DFT results

Q: What does optB88-vdW//rev-vdW-DF2 give for the reaction hfac* + HI* → Hhfac* + I* on Ru(0001) (Hhfac: hexafluoroacetylacetone (enol), hfac: hexafluoroacetylacetonate) (remark: the same calculation in rev-vdW-DF2 missed its lab check; a lower minimum lies just before the saddle; the top lies below the separated reactants or products)?
A: The transition-state energy relative to the separately adsorbed reactants is -0.23 eV.

Task: estimate the r2SCAN+rVV10//rev-vdW-DF2 result for the surface reaction N₂H₄(ads) + Br(ads) → NH₂NH(ads) + HBr(ads) on Mo(110) bearing 3.6 preadsorbed Br per nm² (supercell area of 1.12 nm²) (remark: the same calculation in rev-vdW-DF2 missed its lab check on clean surfaces' barriers).
Answer: transition-state energy relative to the separately adsorbed reactants 2.22 eV and reverse activation energy relative to the separately adsorbed products 0.78 eV